DFT (r2SCAN) predicts that Li4SrLa3V6O18 (P4/mmm) has a volume per atom of 11.0 Å³/atom.

DFT (r2SCAN) predicts that the (013) surface plane of manganese cobalt boride (MnCo2B) (Amm2) has a surface energy of 1.95 J m⁻².

r2SCAN+U predicts that magnesium cobalt oxide (MgCo2O3) (C2/m) has a magnetic moment per atom of 0.00 μ_B/atom.

hybrid DFT (HSE06) gives Cd4O(OH)3Cl3 (C2/m) a theoretical minimum direct energy gap of 1.91 eV and a theoretical band gap in the presence of spin-orbit coupling of 1.90 eV.

DFT (r2SCAN) predicts that the (001) surface plane of manganese thorium nitride (MnTh2N4) (I4/mmm) has a surface energy of 1.42 J m⁻².

DFT (r2SCAN) predicts that SrZnTe2 (P3m1) has a formation energy from the elements of -1.11 eV per atom.

r2SCAN+rVV10 gives SeO2 (P4_2/mbc) (spin-unpolarized) a crystallographic density D_x of 4.24 g/cm³ and an E_coh per atom of 3.55 eV per atom. In experiments on SeO2 (selenolite, P42/mbc), the density is 4.162 g/cm³.

DFT (r2SCAN) predicts that Nb2HgZn2Al2Si2 (I4/mmm) has a theoretical band gap E_g of 0.00 eV.